Computed values

r²SCAN+rVV10 run on rhombohedral Y2N (10-17) surface (space group R-3m) finished: surface energy σ = 1.32 J m-2
r²SCAN+rVV10 run on tetragonal NaLaSe4 (0 0 1) surface (space group P4/nbm) (remark: may be polar) finished: surface energy σ = 0.81 J m-2
r²SCAN run on YPd3Se4 (space group Pm-3n), (100) surface finished: surface energy σ = 0.72 J m-2
r²SCAN run on trigonal AlGeP (11-20) surface (space group P3m1) finished: surface energy σ = 1.08 J m-2
r²SCAN+rVV10 run on orthorhombic SrYCuS3 (1 0 1) surface (space group Pnma) finished: surface energy σ = 0.79 J m-2
r²SCAN+rVV10 run on cubic terbium monobismuthide (1 1 1) surface (space group Pm-3m) finished: surface energy σ = 0.68 J m-2
r²SCAN run on rhombohedral Zr2RhAl3 (11-20) surface (space group R-3m) finished: surface energy σ = 1.94 J m-2
r²SCAN+rVV10 run on cubic BiRhS (2 0 1) surface (space group P2_13) finished: surface energy σ = 1.35 J m-2
r²SCAN+rVV10 run on Y5MgTe4 (space group I4/m), (310) surface finished: surface energy σ = 0.65 J m-2
r²SCAN+U run on trigonal Pb3Mn5V2O16 (10-13) surface (space group P-3m1) (remark: may be polar) finished: surface energy σ = 0.79 J m-2
r²SCAN run on Ga5As3Se3 (space group Pmm2), (110) surface finished: surface energy σ = 0.72 J m-2
GGA-PBEsol run on rhombohedral Pd3Ge4 (10-17) surface (space group R-3m) finished: surface energy σ = 0.91 J m-2
r²SCAN+rVV10 run on HfTe4 (space group P4/mcc), (110) surface finished: surface energy σ = 0.29 J m-2
r²SCAN+rVV10 run on tetragonal magnesium indium telluride (1 0 2) surface (space group I-4) finished: surface energy σ = 0.51 J m-2
r²SCAN+rVV10 run on cubic Zr2RhCu (3 3 1) surface (space group Fm-3m) finished: surface energy σ = 1.98 J m-2
r²SCAN run on NaMgBO3 (space group C2/c), (11-2) surface finished: surface energy σ = 1.09 J m-2
r²SCAN run on ZnIn2Se4 (space group I-4), (110) surface (remark: may be polar) finished: surface energy σ = 0.55 J m-2
r²SCAN+rVV10 run on Sr3Ga2As4 (space group C2/c), (010) surface finished: surface energy σ = 0.65 J m-2
r²SCAN run on TmCo2Ga3 (space group Cmcm), (100) surface finished: surface energy σ = 1.42 J m-2
r²SCAN run on monoclinic SrCaLaBiO6 (0 0 1) surface (space group P2_1) finished: surface energy σ = 1.09 J m-2
r²SCAN+rVV10 run on monoclinic Ca2Si5N8 (1 1 -1) surface (space group Cc) (remark: may be polar) finished: surface energy σ = 2.34 J m-2
r²SCAN run on tetragonal Li8SrAl4 (1 0 0) surface (space group I4/mmm) finished: surface energy σ = 0.75 J m-2
r²SCAN run on hexagonal Ti4Al3 (11-21) surface (space group P6/mmm) finished: surface energy σ = 2.06 J m-2
r²SCAN+rVV10 run on RaF2 (space group Fm-3m), (211) surface finished: surface energy σ = 0.60 J m-2
r²SCAN run on orthorhombic Sm2AlS (0 1 0) surface (space group Cmcm) finished: surface energy σ = 0.77 J m-2
r²SCAN run on α-manganese monoarsenide (10-12) surface (space group P6_3/mmc) finished: surface energy σ = 0.83 J m-2
r²SCAN run on orthorhombic AuSi (0 2 1) surface (space group Cmcm) finished: surface energy σ = 0.68 J m-2
r²SCAN+rVV10 run on CuHgInTe3 (space group Cm), (51-2) surface finished: surface energy σ = 0.40 J m-2
r²SCAN+rVV10 run on tetragonal dizirconium silicide (1 1 1) surface (space group I4/mcm) finished: surface energy σ = 2.42 J m-2
r²SCAN run on orthorhombic Ra2Sn (0 0 1) surface (space group Pnma) finished: surface energy σ = 0.40 J m-2
r²SCAN run on tetragonal Mg3Ag2 (1 0 5) surface (space group I4/mmm) finished: surface energy σ = 0.88 J m-2
r²SCAN run on hexagonal Hf2GaN (10-10) surface (space group P6_3/mmc) finished: surface energy σ = 1.67 J m-2